Computed values

formula  space group  case  theory  average nearest-neighbour interatomic distance [Å]  vertical distance between the film's topmost and bottommost nuclei [Å]  closest atom–atom distance [Å]
Al$_6$Ni$_2$Co$_3$Rh (001) surface  No. 12  18.3 Å thick layer  DFT (PBEsol)  2.444  16.50  2.379